[DFT (PBE)] CuAu-ordered GaSb₀.₅As₀.₅ (space group #115) (remark: doubtful: it includes the strain energy of another functional's geometry): alloy formation enthalpy from the F-43m parent compounds GaAs and GaSb = 27.64 meV per atom